DFT results

Formula & Case & Theory & Remark & Computed mean energy of the majority-spin Pb s level in the gap (above the valence band edge) [eV] & Computed bottom of the majority-spin Pb s level in the gap (above the valence band edge) [eV] & Computed top of the majority-spin Pb s level in the gap (above the valence band edge) [eV] & Filling of the majority-spin Pb s level in the gap [%] & Share on Pb of the majority-spin Pb s level in the gap [%] \\
\hline
β-Ga2O3 (C2/m) with Pb on 4.17% of the Ga sites (1.6×10²¹ cm⁻³) & periodic array of neutral dopants, site beside 6 O, at the undoped r2SCAN lattice, site symmetry m, no spin-orbit coupling & HSE06 on r²SCAN geometries & not checked against measurements; another form is close in energy, and other methods may prefer it & 2.70 & 2.64 & 2.78 & 100 & 41 \\